First-principles data

harmonic transition-state theory on r2SCAN+rVV10//rev-vdW-DF2 gives Cp2MoH2_ads → CpMoH2_ads + Cp_ads on Mo(321) precovered with 10.8 nm⁻² of H (A = 1.67 nm²) (remark: the same calculation in rev-vdW-DF2 missed its lab check on clean surfaces' barriers; may be too fast, as any rise to the separated fragments isn't counted) a log10 of the probability of reaction per impinging gas molecule at 300 °C, provided the layer does not block it of 0.0.
RPBE//r2SCAN+rVV10 predicts that the etch step *AlF2 + *N + HF(g) + H2O(g) → *AlF2-F + *N-H + H2O(g) (HF splitting its H-F bond over AlF2 and N, with H2O as the proton's relay) on AlN(0001) carrying three F atoms per four outermost-layer Al atoms (in-plane cell area of 1.00 nm²) (remark: not checked against measurements; a barrierless path may exist; a higher saddle may lie on the way; a lower path may exist; other bonds change too; the polar slab has an unscreened field; the saddle covers only a later part of the step) has an effective activation energy E_a,eff (largest rise from any state to any subsequent state, desorption included) of 3.33 eV.
PBEsol ΔSCF on r2SCAN+rVV10 geometries gives a Si atom (bonded to N and 3 C) of intact adsorbed SiMe3(NMe2) on clean anatase TiO2(101) surface (at a coverage of 0.86/nm²) (remark: its lab check passed, but had no case like this) a BE(Si 2p3/2) relative to E_vac of the surface prior to adsorption (single-line experimental calibration) of 106.08 eV.
LAK on r2SCAN geometries gives an O atom (bonded to 1 In and 2 Ga; 2.99 Å from the defect) at interstitial H (charge -1; as H on metal; nearest metals Ga at 1.6 Å, Ga at 1.9 Å, Zn at 3.1 Å, In at 3.1 Å and Ga at 3.4 Å) in a-InGaZnO (In:Ga:Zn = 2:1:2) (remark: such values missed their lab check; a learned potential made the glass; usually not the lowest form at this charge; includes a lasting rearrangement of the glass) a ¹⁷O quadrupole coupling constant (C_Q) of 4.44 MHz.
r2SCAN+rVV10 with PBEsol's Born charges and ε∞ predicts that perovskite SrHfO3 with 1 Zn for Hf and 2 Nb for Hf in 8 formula units (lowest arrangement found, stress-free, space group P-1, pseudocubic axes a ≤ b ≤ c, single domain at 0 K and fixed strain) (remark: this method missed its lab check) has a directionally averaged static relative permittivity ε_r of 37.2, a static ε_r (E ∥ a) of 38.0, a static permittivity ε_b of 37.9 and a static dielectric constant along c of 35.9.
r²SCAN gives interstitial H in amorphous In-Hf-Zn oxide (In:Hf:Zn = 3:1:2) (mean over sites) (remark: a learned potential made the glass; not checked against measurements; in r2SCAN it would probably ionise first at some sites) a lowest E_m for one H jump from metal to metal, charge -1 of 0.95 eV and a lowest E_b, metal-bound H → OH, single hop, charge -1 of 1.05 eV.
HSE06 gives an Os substitutional on Zr in m-ZrO2 (charge -1, spin 1/2, about C1 symmetry, nucleus: Zr with 7 O at 2.04 to 2.29 Å, 3.34 Å from the atom with the most spin) (remark: hardly checked against measurements for such a metal; the isotropic part is numerically unsure by about 3 MHz; the isotropic part lacks core polarization) a zirconium-91 principal hyperfine coupling (smallest in magnitude) of -8.92 MHz, an A(⁹¹Zr) principal value (middle in magnitude) of -9.26 MHz and a ⁹¹Zr principal hyperfine coupling constant of largest magnitude of -11.2 MHz.
r2SCAN ΔSCF predicts that a Si-on-Hf antisite adjacent to a vacancy on the O sublattice in HfSiO4 [I41/amd] (charge +2, atom: Si with 6 O at 1.82 to 1.89 Å and 1 Si at 2.66 Å, part of the defect) (remark: such values missed their lab check; the frozen core may make Si's shifts 10 to 20% too large) has a Si 2p core-level binding energy shift from the defect-free crystal of 2.76 eV, an initial-state component of the silicon 2p XPS chemical shift, referenced to the defect-free host of 3.04 eV and a ΔE_B(Si 2p) due to final-state effects (vs. the pristine host) of -0.28 eV.
r2SCAN molecular dynamics predicts that the In primary knock-on atom (PKA) in InGaAs2 (CuAu-ordered ZB, knock-on atom with 4 As neighbours, 144-atom box at 0 K, near-[001] recoil (≈3° off), 50° off the nearest bond, undeflected path passing 2.0 Å from the As atom 1.7 Å ahead, single 18.8 eV recoil run) has a recoil atom displacement after 7.02 fs of 0.39 Å, a recoil atom displacement after 11.13 fs of 0.62 Å, a recoil atom displacement after 15.36 fs of 0.84 Å, a recoil atom displacement after 22.02 fs of 1.17 Å, a recoil atom displacement after 33.93 fs of 1.73 Å and a recoil atom displacement after 49.04 fs of 2.40 Å.
HSE06 ΔSCF on r2SCAN+rVV10 geometries gives a C atom (in a molecule with no bond to the surface; bonded to 2 H and 2 C) of intact adsorbed Si(nPr)(OMe)3 on β-Si3N4 (0001) facet functionalized with NH2 at 6.0/nm² and NH at 6.0/nm² (at a coverage of 0.67/nm²) (remark: its lab check passed, but had no case like this) a BE(C 1s) relative to E_vac of the surface prior to adsorption (single-line experimental calibration) of 289.79 eV.
RPBE on rescaled r2SCAN geometries predicts that an unsupported (101) film with a thickness of 1.12 nm, made of Mo2N [I41/amd] (18 atomic planes, both surfaces truncated at the Mo plane 0.94 Å above the next Mo/N plane) (remark: not checked against measurements) has an excess energy with respect to bulk at 0 K of 0.328 eV/atom and an excess energy per unit nominal surface area at 0 K of 2.44 J m⁻².
harmonic transition-state theory on r2SCAN+rVV10//rev-vdW-DF2 gives the reaction Ti(cyclo[CCHCHCHCH])(Cp)* → Ti(Cp)* + cyclo[CCHCHCHCH]* on Si-terminated TiSi(210) (axes b < c < a) (remark: the same calculation in rev-vdW-DF2 missed its lab check on barriers; an adsorbate's ring lies on the surface, and has nearly left its metal) a log10 of the forward rate constant in s⁻¹ at 200 °C of 8.9, a log10 of the forward rate constant in s⁻¹ at 300 °C of 9.5 and a log10 of the forward rate constant in s⁻¹ at 400 °C of 10.0.